First-principles data

Formula	Symmetry	System	Functional	Remark	Result	expt.
rhombohedral RuCo3Ni3	No. 160	-	r2SCAN+rVV10	-	spin polarization around the Fermi energy -54.68 %; maximum local spin moment 2.000 μ_B	-
GdAu6Si2	P4/mmm	-	r2SCAN meta-GGA	-	spin polarization around the Fermi energy 0.79 %; maximum local spin moment 6.806 μ_B	-
SrNi3O4	P4/mmm	-	MS1	doubtful	spin polarization around the Fermi energy -65.54 %	-
trigonal RuAg2Cu3	No. 156	-	MS-PBEl	doubtful	spin polarization around the Fermi energy 9.24 %	-
hexagonal La3MnSb5	No. 193	lattice parameters set to La3TiSb5 values	DFT (PBEsol)	-	spin polarization around the Fermi energy 17.07 %; maximum local spin moment 3.225 μ_B	-
tetragonal Ba2Cu2NiO2Se2	No. 139	-	MS1	doubtful	spin polarization around the Fermi energy 12.03 %; maximum local spin moment 0.405 μ_B	-
VRu4Ge3	I4/mmm	-	SCAN	doubtful	spin polarization around the Fermi energy 59.27 %	-
trigonal ZrVS2Se2	No. 164	+2% biaxial strain parallel to (0001), zero out-of-plane strain	rev-vdW-DF2	-	spin polarization around the Fermi energy 71.63 %; maximum local spin moment 1.175 μ_B; strain energy Es 6.647 meV/atom; avg. in-plane stress (+ = tension) 2.584 GPa	-
tetragonal Mn5AlSi4	No. 123	-	r2SCAN meta-GGA	doubtful	spin polarization around the Fermi energy -7.30 %	-
orthorhombic VClBr3	No. 31	-	r2SCAN+D3(BJ)	-	spin polarization around the Fermi energy 100 %	-
orthorhombic Nb2SnVS8	No. 25	-	r2SCAN+D3(BJ)-ATM	doubtful	spin polarization around the Fermi energy -11.53 %	-
tetragonal Ru6CoNi3	No. 99	-	DFT (PBEsol)	-	spin polarization around the Fermi energy -7.14 %	-
OsPd8	I4/mmm	-	DFT (PBEsol)	-	spin polarization around the Fermi energy 6.54 %; arithmetic mean of the Voigt and Reuss shear moduli 76.33 GPa; Young's modulus E in the Hill approximation 205.5 GPa; elastic stiffness coefficient c11 340.2 GPa; elastic stiffness coefficient c12 135.3 GPa; elastic stiffness coefficient c13 189.9 GPa	-
cubic MnCo2Pb	No. 225	uniaxial [001] strain of +1.5%, laterally clamped	DFT (PBEsol)	doubtful	spin polarization around the Fermi energy 40.98 %	-
hexagonal Mn6NiBi2	No. 189	biaxial ε∥ = -2%, (10-10) plane	HSE06 hybrid DFT	doubtful	spin polarization around the Fermi energy 18.18 %	-
monoclinic Co3RuNi4Si4	No. 8	-	HSE06 hybrid DFT	-	spin polarization around the Fermi energy 4.09 %; maximum local spin moment 1.653 μ_B	-
tetragonal Al4Co5	No. 139	lattice parameters set to Fe4Co5 values	r2SCAN meta-GGA	doubtful	spin polarization around the Fermi energy -45.56 %	-
tetragonal ScTi4Ga5	No. 123	-	DFT (PBEsol)	-	spin polarization around the Fermi energy 6.29 %; maximum local spin moment 0.305 μ_B	-
Ni5AuIn2	I4/mmm	-	HISS	doubtful	spin polarization around the Fermi energy 1.00 %; arithmetic mean of the Voigt and Reuss shear moduli 48.01 GPa; Young's modulus E in the Hill approximation 125.9 GPa; elastic stiffness coefficient c11 155.5 GPa; elastic stiffness coefficient c12 79.90 GPa; elastic stiffness coefficient c13 93.15 GPa	-
Mn2Ni3	R-3m	-3.6% biaxial strain in the (10-10) plane	SOGGA11	-	spin polarization around the Fermi energy -17.86 %	-
tetragonal PtFe6Ni7	No. 123	at 6 gigapascals	DFT (PBEsol)	-	spin polarization around the Fermi energy -25.77 %; maximum local spin moment 2.553 μ_B	-
ReCo3	P63/mmc	-	optB88-vdW	-	spin polarization around the Fermi energy -2.22 %; maximum local spin moment 0.138 μ_B	-
hexagonal CoNi3	No. 187	+1.5% biaxial strain parallel to (0001), zero out-of-plane strain	HSE06 hybrid DFT	-	spin polarization around the Fermi energy -54.09 %; maximum local spin moment 2.161 μ_B	unstrained CoNi3 (Fm-3m): ordered moment 1.9 μB (for Co, neutron diffraction)
Fe4Ni3	I4/mmm	-3.6% uniaxial strain along [001]	r2SCAN meta-GGA	doubtful: two programs disagree under PBEsol	spin polarization around the Fermi energy -69.18 %	-
tetragonal Cr4MgGa	No. 129	lattice parameters set to Cr4AlGa values	r2SCAN meta-GGA	doubtful	spin polarization around the Fermi energy 10.23 %; maximum local spin moment 2.447 μ_B; Poisson's ratio (Voigt–Reuss–Hill average) 0.243; polycrystalline longitudinal elastic wave velocity vl 7.148 km/s; polycrystalline shear wave velocity 4.166 km/s; Debye temperature from elastic wave velocities 596.1 K	-
La2CuN3	Immm	-	DFT (PBEsol)	doubtful	spin polarization around the Fermi energy -19.32 %	-
rhombohedral Co3AsO8	No. 166	-	r2SCAN meta-GGA	-	spin polarization around the Fermi energy -74.39 %; maximum local spin moment 0.492 μ_B	-
CaV2S4	Pnma	-	MS-PBEl	-	spin polarization around the Fermi energy 99.90 %; maximum local spin moment 1.932 μ_B	-
tetragonal SrEuAu4Sn4	No. 99	-	DFT (PBEsol)	-	spin polarization around the Fermi energy 54.82 %; maximum local spin moment 6.566 μ_B	-
tetragonal Au2Cu2O3	No. 141	-	DFT (PBEsol)	-	spin polarization around the Fermi energy 4.10 %	-
tetragonal FePt6Ni	No. 123	biaxial ε∥ = +1%, (001) plane	SCAN+rVV10	doubtful	spin polarization around the Fermi energy -14.62 %	-
cubic CrMg6	No. 225	-	AM05	not the ground state; doubtful	spin polarization around the Fermi energy -40.96 %	-